crystal; space group; case; method; remark; result
gas-phase reaction cyclo[CH2CH2CH2CH2CHCH] → cyclo[CH2CH2CH2CHCHCH] + H; -; -; r2SCAN+rVV10//PBE0-D3(BJ); not checked against measurements; reaction enthalpy at 298 K 320.9 kJ mol⁻¹
gas-phase reaction e + BiBr → Br⁺ + Bi + 2e; -; -; CCSD(T)//ωB97X-D3(BJ); not checked against measurements; Eth (thermochemical, 0 K) 14.15 eV
gas-phase reaction AlH2(NHMe) → AlH3 + HN=CH2; -; -; r2SCAN-D4//PBE0-D3(BJ); "not checked against measurements; the saddle lies below the separated products"; enthalpy of activation, ΔH‡, at T = 298 K for one step 146.7 kJ mol⁻¹
c-BN; -; C interstitial migration, path: the lowest for long-range travel, charge +2; DFT-PBEsol; not checked against measurements; "activation barrier for hopping 1.42 eV; activation volume for migration (positive when the barrier increases with pressure) 0.4 Å³; minimum ∂Em/∂ε_biax over orientations, (001) plane, tensile strain positive -70 meV/%; strain derivative of the migration barrier for biaxial strain in the (001) plane (tensile positive), maximum over orientations 97 meV/%; (∂Em/∂ε)_min over orientations, uniaxial stress along [110], tension positive -130 meV/%; max. dE_m/dε over orientations (uniaxial stress ∥ [110], tensile ε > 0) 59 meV/%"
ZrO2 in the tetragonal P42/nmc structure with Ba replacing 3.12% of the cations, charge-balanced by vacancies on 1.56% of the O sites; -; εxx = εyy = +1% referred to the polar phase's (001) plane, this phase's own lowest-energy orientation, one SQS realization, Zr31BaO63; HSE06 on r2SCAN+rVV10 geometries; "the same calculation in r2SCAN+rVV10 missed its lab check; the tetragonal cell is distorted, and is tetragonal only on average"; energy relative to the polar orthorhombic Pca2_1 film 25.7 meV per formula unit
reaction (EtCp)* → cyclo[C(CHCH3)CHCHCHCH]* + H* on Si-terminated IrSi(011) (axes b < a < c); -; -; r2SCAN+rVV10//rev-vdW-DF2; not checked against measurements; reaction energy with each species adsorbed separately -0.27 eV
Al(CH3CH(CH3)O)(N(CH3)2)2 adsorbed on Al-terminated Al3Ti(110); -; -; optB88-vdW//rev-vdW-DF2; the same calculation in rev-vdW-DF2 missed its lab check on binding energies; "harmonic Gibbs free energy of adsorption at 10 Pa and 200 °C -1.32 eV; harmonic Gibbs free energy of adsorption at 10 Pa and 300 °C -0.96 eV; harmonic Gibbs free energy of adsorption at 10 Pa and 400 °C -0.61 eV"
bare TiN(100) slab; -; "reaction [C6H6N]* + MoOCl4 → Cl* + [C6H6N]MoOCl3 at a full inhibitor layer of aniline (bound by aniline → C6H6N* + ½ H2; 4.5 per nm²), slab cell with a surface area of 1.78 nm²"; r2SCAN+rVV10; "not checked against measurements; an unconfirmed saddle; other bonds change too"; apparent barrier (transition state vs. separated reactants) -1.06 eV
cluster of 4 Cu atoms on a single layer of 1T-SnS2; -; -; r2SCAN+rVV10; "this method missed its lab check; reactions weren't searched for, so a lower one may exist"; ΔE (surface-bond-breaking vs lowest-energy intact configuration) -2.18 eV
(NH2 + H)/AlN(10-10) at a coverage of one NH2 on each surface Al and one H on each surface N; -; "reaction N-AlMe2* + H → N-AlMe(CH2)* + H2 (hydrogen abstraction by a radical; following N-H* + AlMe3 → N-AlMe2* + CH4; the grafted Al is bonded to one N and one NH2 of the surface), lateral cell size 0.93 nm²"; RPBE//r2SCAN+rVV10; not checked against measurements; "activation energy from the adsorbed state 0.08 eV; ΔE‡ relative to separated reactants 0.16 eV; ΔE‡_rev (adsorbed products → TS) 0.50 eV; overall kinetic barrier (largest E_later − E_earlier over all pairs of states, counting desorption) 0.16 eV"
NH3/γ-TiAl(110) (Al-terminated); -; lateral cell area: 1.37 nm²; rev-vdW-DF2; not checked against measurements; "E_ads per adsorbate at 0.7 nm⁻² (average, negative = bound) -0.88 eV; E_ads per adsorbate at 2.9 nm⁻² (average, negative = bound) -0.73 eV; E_ads per adsorbate at 4.4 nm⁻² (average, negative = bound) -0.61 eV; E_ads per adsorbate at 5.8 nm⁻² (average, negative = bound) -0.52 eV"
monoclinic ZrO2; -; Co_Zr center, overall spin moment 4 μB when the defect charge is -1, 3 μB when it is -2; HISS; -; "offset ΔQ of the potential energy curve minima for charge states -1 and -2 2.02 amu^½ Å; largest single-atom relaxation between charge states -1 and -2 0.19 Å"
acetic acid adsorbed on bare CoSi2(111), ending in a Si-Co-Si trilayer; -; coverage 0.91 per nm², intact; vdW-DF2; "not checked against measurements; at best metastable, as a reacted form is lower in r2SCAN+rVV10"; Ead (negative values indicate attraction to the surface) -0.34 eV
In-Ga-Zn oxide (amorphous, 5:1:3 metal atomic ratio); -; "Zn atom (bonded to 4 O; 3.96 Å from the defect) at interstitial H (charge -1; as H on metal; nearest metals Zn at 1.7 Å, In at 1.8 Å, Zn at 2.6 Å, Zn at 3.1 Å and Ga at 3.2 Å)"; DFT-r2SCAN; "such values missed their lab check; a learned potential made the glass; usually not the lowest form at this charge"; "nuclear quadrupole coupling constant C_Q of ⁶⁷Zn 43.7 MHz; quadrupolar asymmetry parameter ηQ 0.62"
aqueous cleavage of the Ge-F bond of [GeF5-F]²⁻ by water; -; 3 further explicit waters, in pure water, dissociative path; ωB97M-V/SMD//B3LYP-D4; "this method missed its lab check; continuum solvation is poor at so high a charge"; "gas-phase electronic contribution to ΔG‡ at 25 °C -163.8 kJ mol⁻¹; continuum solvation contribution to ΔG‡ at 25 °C 216.1 kJ mol⁻¹; zero-point energy contribution to the Gibbs free energy of activation at 25 °C 2.8 kJ mol⁻¹; thermal enthalpy term in the activation free energy at 25 °C 2.3 kJ mol⁻¹; entropic barrier −TΔS‡ at 25 °C 36.4 kJ mol⁻¹"
Ge; Fd-3m; ordered alloy with Mg on 1 of 16 Ge sites, neutral Ge15Mg cell of symmetry F-43m, in shear on (111) along [11-2], other stresses relaxed; DFT-r2SCAN; -; "volumetric strain at a shear strain of 1.4% 0.1 %; volumetric strain at a shear strain of 3.5% 0.1 %; volumetric strain at a shear strain of 7% 0.0 %; volumetric strain at a shear strain of 10.5% -0.1 %; volumetric strain at a shear strain of 14% -0.2 %; volumetric strain at a shear strain of 17.5% -0.5 %"